Simulation summary

Task: estimate the DFT (PBE) result for the (111) facet of MgLa3 (Pm-3m, No. 221) (d_slab = 5.8 Å).
Answer: work function 3.11 eV

Task: estimate the mBJ result for R8 Si (R-3, No. 148).
Answer: computed widest gap near the Fermi level 0.262 eV and computed gap between filled and empty levels 0.262 eV
In the lab, Si (cubic, Fd-3m) shows a band gap of 1.12 eV (298 K).

Q: What does DFT (PBEsol) give for ordered Ge0.1Si0.9 (Cm, No. 8)?
A: The lattice constant a is 12.79 Å, the lattice constant b is 3.859 Å and the lattice constant c is 9.447 Å.

Task: estimate the DFT (PBE) result for an ultrathin sheet of ReMoNbS6 (Cm, No. 8) (3L) (remark: doubtful).
Answer: electron affinity 4.61 eV